Computed values

V2HfN (Cmc21) was studied in MACE-MPA-0 (machine-learned potential) (remark: without LO-TO splitting), where its ω_max(Γ) equals 552 cm^-1.

Lu2Sr2O5 (P4/mmm) was studied in GGA-PBEsol (remark: without LO-TO splitting), where its ω_max(Γ) equals 741 cm^-1.

Within GGA-PBEsol, Ni4PdPt3 (P4mm) (remark: without LO-TO splitting) is found to have an ω_max(Γ) of 261 cm^-1.

LiScHf2O6 (R3) was studied in SevenNet-0+D3(BJ) (machine-learned potential) (remark: without LO-TO splitting), where its ω_max(Γ) equals 735 cm^-1.

NbCu2Co (P4/mmm) was studied in DFT-LDA (remark: without LO-TO splitting), where its ω_max(Γ) equals 260 cm^-1.

Ir3Al5Rh (Imm2) was studied in MACE-MPA-0 (machine-learned potential) (remark: without LO-TO splitting), where its ω_max(Γ) equals 353 cm^-1.

TaScBa2O6 (P4/mmm) (-1.5% uniaxial strain parallel to [001]) was studied in GGA-PBEsol (remark: without LO-TO splitting), where its ω_max(Γ) equals 790 cm^-1.

Sn2GeC (P-6m2) was studied in PET-OMAD-S (machine-learned potential) (remark: without LO-TO splitting), where its ω_max(Γ) equals 782 cm^-1.

Within rVV10, C3H6N2S (P21/c) (at 0.5 GPa) (remark: without LO-TO splitting) is found to have an ω_max(Γ) of 3409 cm^-1.

IrNiCoCu (P3m1) was studied in SevenNet-l3i5 (machine-learned potential) (remark: without LO-TO splitting), where its ω_max(Γ) equals 382 cm^-1.

LaZnP (P63/mmc) was studied in PET-OMAD-S (machine-learned potential) (remark: without LO-TO splitting), where its ω_max(Γ) equals 323 cm^-1.

Within GGA-PBEsol, Co6FeV (P-6m2) (remark: doubtful; without LO-TO splitting) is found to have an ω_max(Γ) of 306 cm^-1.

ZnPd3Lu2Si4 (P-4m2) was studied in HSE (remark: without LO-TO splitting), where its ω_max(Γ) equals 379 cm^-1.

Fe7V6 (R-3m) was studied in PET-OMat-S (machine-learned potential) (remark: without LO-TO splitting), where its ω_max(Γ) equals 379 cm^-1.

ZrHfO2Se2 (Pmm2) (at 4 GPa) was studied in GGA-PBEsol (remark: without LO-TO splitting), where its ω_max(Γ) equals 523 cm^-1.

Within rVV10, SnGeSeTe (R3m) (remark: without LO-TO splitting) is found to have an ω_max(Γ) of 166 cm^-1.